DFT results

Compound	Space group	System	Theory	Remark	Result
indium gallium oxide (amorphous, 3 In per 1 Ga)	-	O atom (neighbours Ga at 1.97 Å (which has 5 O), In at 2.24 Å (4 O), In at 2.24 Å (6 O), In at 2.28 Å (5 O); 2.61 Å from the defect) at an O vacancy (charge 0; the missing O was bonded to 3 In and 1 Ga; nearest metals In at 1.7 Å, In at 2.0 Å, Ga at 2.4 Å, In at 2.7 Å and In at 3.6 Å)	HSE06 on r2SCAN geometries	such values missed their lab check; a learned potential made the glass	quadrupole coupling C_Q of ¹⁷O -1.36 MHz; field-gradient asymmetry η 0.77
gaseous Cu(nacnac)(OH2)⁺	-	doublet, cation of: aqua(N,N'-dimethyl-2,4-pentanediiminato)copper	ωB97X-D3(BJ)	a structure keeps a stray imaginary mode	Hirshfeld charge on the Cu atom 0.37 e; Hirshfeld charge on the N,N'-dimethyl-2,4-pentanediiminato ligand 0.45 e; Hirshfeld charge on the aqua ligand 0.18 e; Hirshfeld spin population on the Cu atom 0.05; Hirshfeld spin population on the N,N'-dimethyl-2,4-pentanediiminato ligand 0.95; Hirshfeld spin population on the aqua ligand 0.0
the reactant complex of the gas-phase protolysis WH2Cp2 + CH3CH2OH → WH(CH3CH2O)Cp2 + H2	-	singlet	ωB97X-D3(BJ)	-	entropy at 298 K and 1 bar relative to the separated reactants -146.5 J/(mol K); total Hirshfeld charge on the first reactant's atoms 0.07 e
MeOH adsorbed on bare zinc-blende ZnS(110)	-	molecular adsorption, coverage 0.82 nm⁻²	r2SCAN+rVV10	-	shortest bond from adsorbate O to surface Zn 2.08 Å; shortest hydrogen bond (O-H···S, from the adsorbate's H to the acceptor) 2.48 Å; largest change in C-O bond length on adsorption 0.018 Å; largest change in O-H bond length on adsorption 0.013 Å; largest change in C-H bond length on adsorption -0.005 Å
the reaction SiH4* + I* → SiH3* + HI* on Si-terminated NbSi2(10-12) precovered with 5.2 I per nm²	-	1.53 nm² cell	RPBE//rev-vdW-DF2	not checked against measurements; the layer rearranges into a higher form than its reference, and a lower one may exist; an adsorbed state may be short-lived	reaction energy (each species adsorbed separately) 0.50 eV
α-cristobalite SiO2(101) slab with 4.9 single Si–OH groups per square nanometer of surface	-	reaction Zr-O-H* + SiH3(NiPr2) → Zr-O-SiH3* + HNiPr2 (next cycle's ligand exchange; following O-H* + ZrCl4 → O-ZrCl3* + HCl and then O-ZrCl3* + H2O → O-ZrCl2(OH)* + HCl and then O-ZrCl2(OH)* + H2O → O-ZrCl(OH)2* + HCl and then O-ZrCl(OH)2* + H2O → O-Zr(OH)3* + HCl; the grafted Zr is bonded to one O and one OH of the surface), 1.63 nm² supercell	transition-state theory on HSE06-D3(BJ)//r2SCAN+rVV10 with a ωB97M-V cluster correction	r2SCAN+rVV10 missed its lab check on barriers; a higher saddle may lie on the way	log10 of the rate constant of crossing the barrier in s⁻¹ (from an intermediate, 100 °C) 6.5; log10 of the rate constant of crossing the barrier in s⁻¹ (from an intermediate, 200 °C) 7.5; log10 of the rate constant of crossing the barrier in s⁻¹ (from an intermediate, 300 °C) 8.2; log10 of the rate constant of crossing the barrier in s⁻¹ (from an intermediate, 400 °C) 8.7
one F atom on free-standing graphene with a four-atom hole (one C and its three neighbours) whose 6 rim atoms each carry one H	-	-	r2SCAN+rVV10	r2SCAN+rVV10 missed the one such barrier measured; only between two bound sites, not for getting free; leaving the opening costs more	barrier to pass through the sheet from where it lands 0.71 eV; barrier to pass through the sheet from its deepest site 0.83 eV
tetragonal (P42/nmc) Hf0.5Zr0.5O2 co-doped with 9.38 at.% Ga and 9.38 at.% P (cation basis)	-	cell and ions relaxed to zero stress, single Hf13Zr13Ga3P3O64 SQS cell	DFT-PBEsol	not checked against measurements; the tetragonal cell is distorted, and is tetragonal only on average	mean optical permittivity 5.05
bilayer of HfSSe (S-Hf-Se from the bottom) in AbC CbA stacking	-	site letters run upward through the stack, cations lowercase and anions uppercase	rev-vdW-DF2	not checked against measurements; sensitive to the choice of valence shells	energy relative to AbC AcB stacking 60.32 meV per unit cell; interlayer spacing between the facing atomic planes 3.566 Å
bixbyite In2O3	Ia-3, No. 206	F in an interstitial position, M_tot = 2 μ_B at q = +1, M_tot = 1 μ_B at q = 0	HISS + one-dimensional multiphonon theory with HSE06 coupling	the same atoms are lower as another defect; other routes probably dominate; such values missed their lab check badly, and real capture can be far faster	direct multiphonon capture cross-section at 300 K (electron capture at charge +1) 1.8e-20 cm²
pyridine adsorbed on bare ZrN(100)	-	coverage 0.73 per nm², intact	rev-vdW-DF2	-	shortest bond from adsorbate N to surface Zr 2.21 Å
the reaction AlH(CH3)2* → AlH(CH3)* + CH3* on Al/Ni-terminated NiAl(110) precovered with 22.4 Ni per nm²	-	0.94 nm² cell	rev-vdW-DF2	this method missed its lab check on clean surfaces' barriers; an adsorbed state may be short-lived; the surface itself rearranges; the program warned about an electronic state; the layer rearranges into a lower form than its reference	reverse activation barrier from the separately adsorbed products 0.46 eV
exit-channel complex of the gas-phase MoF5 + TiCl4 → MoClF4 + TiCl3F ligand exchange	-	spin multiplicity 2	ωB97X-D3(BJ)	-	Ti-F distance (bond that the reaction forms) 2.04 Å; Ti-F Mayer bond order (bond that the reaction forms) 0.35
gas-phase oxidative addition Rh(EtCp)(CO) + GeH4 → RhH(EtCp)(GeH3)(CO)	-	-	PBE0-D3(BJ)//ωB97X-D3(BJ)	the same calculation in ωB97M-V missed its lab check on transition metals' reaction enthalpies	reaction enthalpy at 298 K -210.7 kJ/mol
4H-SiC	P63mc	interstitial Ir, 4H polytype, charge 0, spin 1/2, about C1 symmetry, nucleus: Ir with 3 C at 1.93 to 2.15 Å and 5 Si at 2.14 to 2.60 Å, part of the defect, 1.93 Å from the atom with the most spin	r2SCAN on HSE06 geometries	transition-metal guests' couplings missed their lab check; the orbital term is left out, and may be large; the isotropic part lacks core polarization; in a test radical the isotropic part was over 25% off the all-electron value	axial ¹⁹³Ir hyperfine coupling b (A∥ = a + 2b) -9.49 MHz
wurtzite GaN	P63mc	B on Ga's site next to Mn on Ga's site, charge 0, C1 symmetry, local vibrational mode: the 8th highest of 9, in a phonon gap	DFT-r2SCAN	-	share of the mode's kinetic energy (on an N 1.67 Å from the defect's B) 0.05
the gas-phase oxygen transfer Ru(CH3)Cp(CO) + N2O → RuO(CH3)Cp(CO) + N2	-	-	PW6B95-D3(BJ)//ωB97X-D3(BJ)	the same calculation in ωB97M-V missed its lab check on activation energies; one step's saddle wasn't found in DFT; a far lower saddle may exist	transition-state enthalpy at 298 K (relative to the separated reactants, triplet path, step 1 of 2) 129.6 kJ/mol
bond scission of adsorbed CH3CHCHCH2 that gives CH2CHCHCH2* and H* on iridium (100)	-	-	optB88-vdW//rev-vdW-DF2	not checked against measurements	reaction energy (each species adsorbed separately) -0.57 eV
F at the Σ3 (111)[1-10] symmetric tilt grain boundary in bcc W	-	1.44 solute atoms per nm²	RPBE	the same calculation in r2SCAN missed its lab check	segregation energy from its most stable site in bulk W (negative if bound) (most stable site) -2.60 eV
O-vacancy complex with 2 N in place of 2 neighboring O, near the interface between amorphous Al2O3 and the amorphous SiO2 beneath it	-	1.2 Å into the a-Al2O3 from interface 1	DFT-HSE06	one site in one model	net spin moment (charge state +3) 1 μB; largest Hirshfeld spin of one atom, on N (charge state +3) 0.77 μB
reaction TiCpCl3* → Ti(cyclo[CCHCHCHCH])Cl3* + H* on Al-terminated Al3Ti(110) precovered with 5.0 C2H5 per nm²	-	surface cell area 1.4 nm²	harmonic transition-state theory on RPBE//rev-vdW-DF2	the layer rearranges into a higher form than its reference, and a lower one may exist; may be too fast, as any rise to the separated fragments isn't counted; the reactant is unbound in this method, so this means little	log10 of the forward rate constant in s⁻¹ (200 °C) -28.8; log10 of the forward rate constant in s⁻¹ (300 °C) -21.7; log10 of the forward rate constant in s⁻¹ (400 °C) -16.6
the aqueous cleavage of the Si-O bond of Si(OSiH3)F2-OSiH3 (a cluster model of SiO2) by OH⁻	-	no further explicit waters, etchant at 1 mol/L, associative path	LC-ωPBE-D3(BJ)/SMD//B3LYP-D4	this method missed its lab check; with so few waters the separated reactants lie too high, so the etchant seems too reactive	Gibbs energy of the reactant complex relative to the separated reactants (25 °C) 21.2 kJ/mol; Gibbs energy of the first transition state relative to the separated reactants (Si-O forms, 25 °C) 44.2 kJ/mol; Gibbs energy of the intermediate relative to the separated reactants (adduct, 25 °C) -106.7 kJ/mol; Gibbs energy of the second transition state relative to the separated reactants (Si-O breaks and H transfer, 25 °C) -30.8 kJ/mol; Gibbs energy of the product complex relative to the separated reactants (25 °C) -70.9 kJ/mol
free-standing ZrO2 slab (parent phase: polar orthorhombic Pca21, orientation: (011), cation layers: 8)	-	polar axis along c, clean surfaces	r2SCAN+rVV10	not checked against measurements; it may have no barrier to the lower form; only metastable	mean bond length in cation layer 1 (counted from the polarization's positive face) 2.083 Å; mean bond length in cation layer 2 (counted from the polarization's positive face) 2.150 Å; mean bond length in cation layer 3 (counted from the polarization's positive face) 2.123 Å; mean bond length in cation layer 4 (counted from the polarization's positive face) 2.121 Å; mean bond length in cation layer 5 (counted from the polarization's positive face) 2.129 Å; mean bond length in cation layer 6 (counted from the polarization's positive face) 2.140 Å
clean (100) facet of TiC	-	ordered monolayer of the carboxylic acid C13H26O2 (R-COOH → RCOO* + ½ H2, R = dodecyl), molecules packed at 4.29 per nm², 2 to a cell	r2SCAN+rVV10 on rev-vdW-DF2 geometries	not checked against measurements	reaction energy per molecule (from the uncoated surface and the gas, negative if favourable) -2.01 eV; work function of the uncoated surface 4.55 eV